Simulation summary

According to r2SCAN, La3Pt8Sn in R3m has a colour CIELAB (L*) of 79, a colour CIELAB (a*) of 0.00, a colour CIELAB (b*) of 1 and a colour CIELAB (C*) of 1. According to r2SCAN, CuIn2Ga8 intermetallic in P4/mmm, #123 has a mean Bader basin volume (Cu) of 14.4 Å³, a mean Bader basin volume (In) of 23.7 Å³ and a mean Bader basin volume (Ga) of 18.9 Å³. At the r2SCAN+rVV10 level, Ba2RhCu intermetallic in P6_3/mmc, #194 shows a field gradient Vzz (Ba) of -5.91 ×10²¹ V/m², a field gradient's asymmetry (Ba) of 0.00, a quadrupole coupling size (Ba) of 33.7 MHz, a highest NQR line (Ba) of 16.9 MHz, a field gradient Vzz (Rh) of 6.37 ×10²¹ V/m² and a field gradient's asymmetry (Rh) of 0.00. According to r2SCAN + spin-orbit coupling, BiIn2GaSe6 in C2/c has a valence spin splitting of 0.00 meV, a valence spin splitting coefficient α of 0.00 eV Å, a conduction spin splitting of 0.00 meV and a conduction spin splitting coefficient α of 0.00 eV Å. At the r2SCAN level, yttrium aluminum titanium sulfide (Y3AlTiS7) in P6_3, #173 shows a nearest neighbours (Al–S) of 2.24 Å, a nearest neighbours (Ti–S) of 2.51 Å and a nearest neighbours (Y–S) of 2.76 Å. According to r2SCAN shifted to the HSE06 gap + spin-orbit coupling, Na2Bi(CO3)(PO4) in P21/m has a refractive index at 589 nm (along b) of 1.74, a refractive index at 589 nm (at 34° from a) of 1.74 and a refractive index at 589 nm (at 35° from c) of 1.80. At the r2SCAN level, MgV2Ir3Sb3 in Cc shows a theoretical least direct gap with spin-orbit coupling of 0.49 eV. At the r2SCAN+rVV10 level, La4As3F in Cmmm, #65 shows an electrons per atom (filled shells, As 4p) of 3.7, a band centre from the Fermi level (filled shells, As 4p) of -2.63 eV, an electrons per atom (filled shells, F 2p) of 5.6 and a band centre from the Fermi level (filled shells, F 2p) of -7.02 eV. According to r2SCAN, YCu3Zn2 intermetallic in Cmmm, #65 has a width of hyperbolic range of 0.00 eV and a mean interband ε2 from 800 to 2500 nm of 37. According to r2SCAN, Sc3CoSn3 intermetallic in C2/m, #12 has a volume of 21.4 Å³ per atom. At the r2SCAN+rVV10 level, NbV2Se2S4 in P3m1, #156 shows a spin polarisation of current of 10 %. According to r2SCAN, La12InSn3 intermetallic in P4/mmm, #123 has a log moment slope with log volume of 8.08 and a hydrostatic bulk modulus of 41.3 GPa. According to r2SCAN, magnesium platinum boride (Mg3Pt4B3) in I-43d, #220 has a colour CIELAB (L*) of 79, a colour CIELAB (a*) of 0.00, a colour CIELAB (b*) of 8 and a colour CIELAB (C*) of 8. At the r2SCAN level, zirconium tantalum gallium carbide (Zr4Ta2Ga3C3) in C2/c, #15 shows a plasma frequency of 2.67 eV, a rms Fermi velocity of 3.82 ×10⁵ m/s, a resistivity times mean free path of 29.0 ×10⁻¹⁶ Ω m², a lowest plasma frequency of 2.08 eV, a highest plasma frequency of 2.95 eV and a resistivity times mean free path along best axis of 25.9 ×10⁻¹⁶ Ω m². According to r2SCAN, scandium neptunium oxide (ScNpO4) in Cmmm, #65 has a sizes of spin moments (with spin-orbit coupling, Np) of 1.65 μB. According to r2SCAN, NaSr2RuO6 in P21/c has a theoretical whole band gap of the insulating spin of 1.10 eV.